DFT-HSE06 run on tetragonal CuNi5Te8 (I-4m2, #119), Zn on the Ni site (ZnNi) (4-fold site), 1 out of 10 finished: density of states within about 0.4 eV of the Fermi level = 0.495 states/eV per atom
DFT-PBEsol run on monoclinic Zr4GaGe7 (C2, #5), Y on the Zr site (YZr) (next to 10 Ge), 1 out of 16 finished: density of states within about 0.4 eV of the Fermi level = 0.248 states/eV per atom
TM run on tetragonal TiTaRu6 (P4/mmm, #123) finished: density of states within about 0.4 eV of the Fermi level = 1.154 states/eV per atom
DFT-r2SCAN run on orthorhombic Ca3Cu2Ga9 (Immm, #71) finished: density of states within about 0.4 eV of the Fermi level = 0.240 states/eV per atom
TM run on tetragonal Ti4Fe5Al (P4/mmm, #123), neutral Fe vacancy (VFe) (next to 6 Fe and 8 Ti), supercell of 40 atoms finished: density of states within about 0.4 eV of the Fermi level = 0.635 states/eV per atom
DFT-HSE06 run on FeGa (R-3m), Al substituting for Fe (site 2 of 3), 1 in 13 finished: density of states within about 0.4 eV of the Fermi level = 0.282 states/eV per atom, spin polarisation near the Fermi level = -29.52 %, net spin moment of the cell = 27.38 μB, largest spin moment on one atom = 2.849 μB
WC run on WMoRh2 (Pmm2) finished: density of states within about 0.4 eV of the Fermi level = 0.783 states/eV per atom
DFT-HSE06 run on orthorhombic Ta6NbMo (Cmmm, #65), neutral Nb-on-Ta antisite defect (NbTa) (next to 8 Ta), supercell of 32 atoms finished: density of states within about 0.4 eV of the Fermi level = 1.019 states/eV per atom
HSE06+D3(BJ) run on 4Hb-TaS2 (P63/mmc), Au substituting for Ta (site 1 of 2), 1 in 12 finished: density of states within about 0.4 eV of the Fermi level = 0.395 states/eV per atom
DFT-r2SCAN run on L12-ordered Fe3Pt, Sb on the Pt site (SbPt), 1 out of 8 finished: density of states within about 0.4 eV of the Fermi level = 0.825 states/eV per atom, spin polarisation near the Fermi level = -68.54 %, largest spin moment on one atom = 2.928 μB
DFT-r2SCAN run on monoclinic Mo2Mn2CrFe (C2/m, #12) finished: density of states within about 0.4 eV of the Fermi level = 1.197 states/eV per atom
DFT-PBEsol run on trigonal Ta4MoSi3C8 (P3m1, #156), neutral C vacancy (VC) (site 4 of 8), supercell of 48 atoms finished: density of states within about 0.4 eV of the Fermi level = 0.413 states/eV per atom